Calculations on the reaction Mo((CH3)3CN)2(N(CH3)2)2* → Mo((CH3)3CN)2(N(CH3)2)* + N(CH3)2* on Mo(110) precovered with 9.1 NH per nm² (1.75 nm² cell) with RPBE//rev-vdW-DF2 (remark: the layer rearranges into a higher form than its reference, and a lower one may exist; it binds differently on the clean surface) yield a coverage-induced shift of the transition-state energy from its clean-surface value, both relative to the gas phase of 4.29 eV.

Calculations on the conversion of surface-bound N₂H₄ to surface-bound NH₂NH and one H adatom on Ru(0001) with acac preadsorbed at an areal density of 1.9 nm⁻² (1.59 nm² cell, acac: acetylacetonate) with r²SCAN+rVV10//rev-vdW-DF2 (remark: the same calculation in rev-vdW-DF2 missed its lab check on clean surfaces' barriers; the barrier may be far too high, as the path may not begin at the reactant's lowest pose; the clean surface's cell may differ in width) yield a coverage-induced shift of the transition-state energy from its clean-surface value, both relative to the gas phase of 0.06 eV.